Computed values

Task: estimate the G₀W₀@r2SCAN, before the exciton result for YSbO4 (C2/c).
Answer: theoretical E_g (G0W0, no excitonic correction) 4.69 eV

Q: What does G₀W₀@r2SCAN, before the exciton give for NiAs2S4 (P2_1/c)?
A: The theoretical E_g (G0W0, no excitonic correction) is 1.25 eV.

Q: What does G₀W₀@r2SCAN, before the exciton give for ZnBe3Se4 (I-42m)?
A: The theoretical E_g (G0W0, no excitonic correction) is 4.17 eV.

Q: What does G₀W₀@r2SCAN, before the exciton give for indium aluminum oxide (InAlO3) (P6_3/mmc)?
A: The theoretical E_g (G0W0, no excitonic correction) is 4.77 eV.

Task: estimate the G₀W₀@r2SCAN, before the exciton result for calcium titanium tin oxide (CaTi2SnO6) (R3).
Answer: theoretical E_g (G0W0, no excitonic correction) 2.98 eV

Q: What does G₀W₀@r2SCAN, before the exciton give for ZnIrSbS2 (Pca2_1)?
A: The theoretical E_g (G0W0, no excitonic correction) is 2.09 eV.

Q: What does G₀W₀@r2SCAN, before the exciton give for gallium aluminum phosphide (GaAlP2) (Pna2_1)?
A: The theoretical E_g (G0W0, no excitonic correction) is 2.63 eV.

Q: What does G₀W₀@r2SCAN, before the exciton give for rubidium gold bromide (Rb4Au3Br) (Cmcm)?
A: The theoretical E_g (G0W0, no excitonic correction) is 1.33 eV.

Task: estimate the G₀W₀@r2SCAN, before the exciton result for arsenic pentachloride (Pmmn).
Answer: theoretical E_g (G0W0, no excitonic correction) 3.76 eV

Task: estimate the G₀W₀@r2SCAN, before the exciton result for (As2)(S6)2(As4O6)2 (R-3m).
Answer: theoretical E_g (G0W0, no excitonic correction) 4.24 eV

Q: What does G₀W₀@r2SCAN, before the exciton give for C16H20B2N2 (P-1)?
A: The theoretical E_g (G0W0, no excitonic correction) is 3.88 eV.

Task: estimate the G₀W₀@r2SCAN, before the exciton result for silicon nitride (P3).
Answer: theoretical E_g (G0W0, no excitonic correction) 6.88 eV